Compound, Space group, Method, Remark, Result
NaYO2, R-3m, r²SCAN, -, crystal density 4.34 g/cm3; formation energy with respect to competing phases 10 meV per atom; cohesion energy 5.76 eV per atom
LaPt6B2, R-3m, r²SCAN, -, crystal density 15.59 g/cm3; formation energy with respect to competing phases 35 meV per atom; cohesion energy 6.31 eV per atom; D(E_F) 0.36 per eV per atom
Rh2HfSn, Fm-3m, r²SCAN, -, magnetization M 0.00 μ_B/atom
"HfO2: monoclinic HfO2 with 2 C and 1 N added, and 1 O removed, in charge state +1, structure a4d70b", -, our DFT code (PBEsol), -, energy relative to the starting structure -1.58 eV
"diamond (C), doped with 10^19.4 cm⁻³ B, grown at 1700 °C with 10^−3 bar of hydrogen, annealed at 575 °C", -, "HSE (25% exact exchange, 33% in cubic BN) defect energies in mass action", "hydrogen from H2 or its compound with the anion, whichever gives it the lower chemical potential; an upper limit", log10 of the compensating charge concentration in cm⁻³ 12
"crystal of CuInSe2 grown at anion share 1, copper share 0.3 and a temperature of 550 °C, with zinc doping of 10^18.5 per cm³", -, VASP (PBEsol), -, acceptor ionization energy E_A 0.0386 eV
Os2TlP2, I4/mmm, r²SCAN+rVV10, -, formation enthalpy -0.08 eV per atom
LaThN2, Pmmn, r²SCAN, -, formation enthalpy -1.69 eV per atom